GaAl4As5 [R3m], -0.5% biaxial strain parallel to (11-20) by DFT (PBEsol) → strain perpendicular to the (11-20) plane 0.320 %